Calculated properties

MgZrCo (Cmcm, No. 63) | DFT (PBEsol) | enthalpy of formation -0.2 eV/atom
HfZrTiN3 (P3m1, No. 156) | SCAN (remark: doubtful: it includes the strain energy of another functional's geometry) | enthalpy of formation -2.0 eV/atom
Sc2SSe2 (Immm) | PET-OMat-S+D3(BJ) (machine-learned potential) | enthalpy of formation -1.8 eV/atom
BeCd3Te4 (P3m1) | DFT (PBEsol) | enthalpy of formation -0.3 eV/atom
BeZn4S5 (I-4m2, No. 119) | DFT (PBEsol) | enthalpy of formation -0.9 eV/atom
Ce3CoSn (Pm-3m, No. 221) | mBEEF (remark: doubtful) | enthalpy of formation -0.4 eV/atom
ordered Sn0.5Ge0.5P0.5As0.5 (R3m, No. 160) | PET-OMat-S (machine-learned potential) | enthalpy of formation 0.1 eV/atom
ordered Ba0.5Sr0.5Cd2InGa (Amm2, No. 38) | DFT (PBEsol) | enthalpy of formation -0.4 eV/atom
TiW2MoSi8 (Cmmm, No. 65) | HSE06 hybrid DFT | enthalpy of formation -0.4 eV/atom
MgZr2C (R-3m, No. 166) | r2SCAN meta-GGA | enthalpy of formation -0.6 eV/atom
LuAlBr5Cl (P1, No. 1) | r²SCAN+D3(BJ) | enthalpy of formation -1.9 eV/atom
Ba2Cu (I4/mmm, No. 139) | DFT-LDA (remark: doubtful: it includes the strain energy of another functional's geometry) | enthalpy of formation 0.1 eV/atom
MnPd2Sn (Fm-3m, No. 225) | DFT (PBEsol) | enthalpy of formation -0.4 eV/atom
TiAl5 (Cm, No. 8) | r2SCAN meta-GGA | enthalpy of formation -0.2 eV/atom
BeCd2O3 (Imm2) | r2SCAN meta-GGA | enthalpy of formation -1.6 eV/atom
YNi2GeSb (I4mm, No. 107) | DFT (PBEsol) | enthalpy of formation -0.7 eV/atom